BaScGeF (space group #129), +2% biaxial (110) strain at constant perpendicular cell length by DFT-PBEsol (remark: doubtful) => mean electronic relative permittivity 9.260, long-wavelength refractive index (mean over directions) 3.043